| formula | case | theory | remark | result |
|---|---|---|---|---|
| reaction Ni(CH2CHCH2)(Cp)* → Ni(CH2CCH2)(Cp)* + H* on Ni-terminated δ-Ni2Si(100) (axes b < a < c) | - | rev-vdW-DF2 | this method puts whole depositions too far uphill | reaction energy (each species adsorbed separately) 0.44 eV |
| clean TiN(100) | reaction [C2H3O2]* + WF6 → F* + [C2H3O2]WF5* at a full inhibitor layer of acetic acid (bound by AcOH → C2H3O2* + ½ H2; 5.6 per nm²), less one molecule per cell,, 1.78 nm² cell | rev-vdW-DF2//r2SCAN+rVV10 | not checked against measurements; other bonds change too | reaction energy (from the separated reactants to the adsorbed products) -0.53 eV |